First-principles data

| compound | space group | system | theory | remark | result |
|---|---|---|---|---|---|
| nitratine (sodium nitrate) | - | - | DD-RSH-CAM | - | calculated band gap 9.51 eV |
| Sn2SeS3 | R-3m | -2.4% biaxial strain in the (0001) plane | MACE-MPA-0 (machine-learned potential) | - | volume 23.9 Å³ per atom |
| W2Nb2Si7Ge | I4mm | - | r2SCAN+SOC | - | formation energy -0.32 eV per atom |
| tetragonal Pb3SeSnTe3 | #123 | +3% biaxial strain in the (001) plane | PET-OMat-S (machine-learned potential) | without LO-TO splitting | highest zone-center phonon frequency 124 cm⁻¹ |
| orthorhombic Ge4PbSn | #44 | - | hybrid DFT (HSE06) | - | lowest optical phonon at the zone centre (negative if imaginary) 35.01 cm⁻¹ |
| rhombohedral Pd3Zn | #166 | - | AM05 | - | volume 14.2 Å³ per atom |
| monoclinic As3Ba2Ca2Li4Sb | #8 | - | SCAN+rVV10 | doubtful: it includes the strain energy of another functional's geometry | energy of mixing from Li2BaCaAs2 and Li2BaCaSb2 in the P-3m1 structure 12.01 meV/atom |
| orthorhombic Cu3Zn5 | #65 | - | DFT (PBEsol) | - | lowest optical phonon at the zone centre (negative if imaginary) 85.38 cm⁻¹; electron-phonon coupling constant λ 0.263; electrons' mean free path at 300 K 23.05 nm |
| trigonal Br6Li2Th | #162 | - | rVV10 | without LO-TO splitting | highest zone-center phonon frequency 237 cm⁻¹ |
| orthorhombic B5N4Sb | #44 | - | DFT (r2SCAN) | - | lowest optical phonon at the zone centre (negative if imaginary) -561.4 cm⁻¹ |
| tetragonal AgBaCdGe2 | #119 | - | r2SCAN+D3(BJ) | - | volume 23.4 Å³ per atom |
| MgZn4SSe4 | I-4m2 | -2% uniaxial strain along [001] | hybrid DFT (HSE06) | - | lowest optical phonon at the zone centre (negative if imaginary) 50.69 cm⁻¹ |
| cubic O8Sr6Zr | #225 | +4.5% uniaxial strain along [111], other dimensions held | DFT (r2SCAN) | without LO-TO splitting | highest zone-center phonon frequency 557 cm⁻¹ |
| tetragonal Sr3Zn | #123 | - | DFT (r2SCAN) | - | resistivity at 300 K 24.7 μΩ cm |
| CaGa2Se4 | I422 | - | HLE17 | - | hole mass (harmonic mean over directions) 0.785 m_e |
| tetragonal Fe4Sn3 | #139 | - | PET-OMat-S (machine-learned potential) | - | volume 16.9 Å³ per atom |